DFT results

Within DFT-PBEsol, InGa2AlO6 (Cm, No. 8) (remark: doubtful: the cell and its end members may not have kept one structure) is found to have a mixing energy relative to Ga3AlO6 and In3AlO6 in the Cm structure of -8.428 meV atom⁻¹.